We ran r²SCAN+rVV10 on orthorhombic CuMg2InS4 (space group No. 31) (temperature: 300, grain: 20) and found that its lattice thermal conductivity along the most conductive direction at 300 K (BTE, r2SCAN) is 7.04 W/m·K, its Tr(κ_L)/3 of the isotopically pure material at 300 K (BTE, r2SCAN functional) is 6.38 W/m·K, its 4-phonon to total scattering rate ratio for heat-carrying modes (phonon BTE, r2SCAN, 300 K) is 14.6 %, its r2SCAN BTE mean free path Λ_50 at 50% thermal conductivity accumulation at 300 K is 131.5 nm, its lattice thermal conductivity κ_a at 300 K from r2SCAN BTE calculations is 7.04 W/m·K and its BTE-calculated b-direction phonon thermal conductivity κ_ph at 300 K in r2SCAN is 5.42 W/m·K.

We ran Eliashberg theory (on r²SCAN's linear response, with PBEsol's spin-orbit correction) on tetragonal Zr3Os (space group No. 121) and found that its clean-limit coherence length (r2SCAN, with any SOC correction) is 9 nm, its electron–phonon coupling constant times mean square phonon energy (r2SCAN, including any spin–orbit correction) is 202 meV² and its Allen-Dynes logarithmic average frequency ω_ln (r2SCAN, any SOC correction included) is 9.8 meV.

When tetragonal Sc4GaS3 (space group No. 139) is calculated with r2SCAN, the electrical resistivity of a square nanowire 8 nm wide at 300 K (r2SCAN, with any SOC correction) is 51.1 μΩ-cm, the electron mean free time in the Drude model at 300 K is 17.9 fs, the Ziman resistivity ρ_e-ph at T = 77 K (r²SCAN plus SOC correction, if any) is 2.36 μΩ-cm, the r2SCAN plasma frequency is 3.39 eV, the phonon-limited TCR at 300 K (r2SCAN, including any SOC correction) is 0.391 % per K and the ρ_max/ρ_min over directions (r2SCAN, SOC-corrected where applicable) is 1.02.

When monoclinic H3O2 (space group No. 15) is calculated with r²SCAN+rVV10, the total magnetic moment per atom is 0.0 μ_B/atom.

We ran r²SCAN+rVV10 on monoclinic zirconium dioxide (space group No. 14) and found that its max. AOFM for longitudinal acoustic waves is 3.22 10⁻¹⁵ s³/kg, its Brillouin figure (n⁷p²/ρv)_max is 230.9 10⁻⁹ m² s/kg, its mean refractive index change per unit pressure is 2.63 10⁻³ per GPa and its largest stress-optical coefficient is 11.79 per TPa.

We ran r2SCAN on cubic Ni2ZnAl (space group No. 225) and found that its K_0 is 174 GPa.

When orthorhombic K2Zn3Se4 (space group No. 72) is calculated with r2SCAN, the mass density is 4.22 g/cm3, the energy above the lowest-energy combination of other phases is -3 meV/atom and the cohesive energy is 2.87 eV per atom.

When orthorhombic Sc2Se (space group No. 62) is calculated with r2SCAN, the formation energy is -1.1 eV per atom.

We ran r²SCAN0 on LaYO2(O2) (space group P21/m) and found that its high-frequency relative permittivity is 3.11, its min ω_opt(Γ) is 67 1/cm and its frequency of the highest optical mode at the Γ point (LO–TO splitting included) is 920 1/cm.

We ran r2SCAN on the (100) surface plane of monoclinic LaVN3 (space group No. 12) and found that its surface energy σ is 0.8 J/m2.

When the (011) surface of Y5Ga2O2 (space group Imma) is calculated with r2SCAN, the surface energy σ is 1.1 J/m2.

We ran HSE06 on orthorhombic ordered MgTe0.75Se0.25 (space group No. 25) (temperature: 300) and found that its lattice part of the thermal conductivity parallel to c at 300 K (Boltzmann transport theory, HSE06 hybrid DFT) is 10.46 W/m·K.